Calculated properties

r²SCAN predicts that rhombohedral HgMgS₂ (R3m) (remark: signs depend on the cell's orientation) has a r22 of -8.18 pm/V, a r51 of -3.57 pm/V, a r33 of 3.21 pm/V and a r13 of -3.07 pm/V.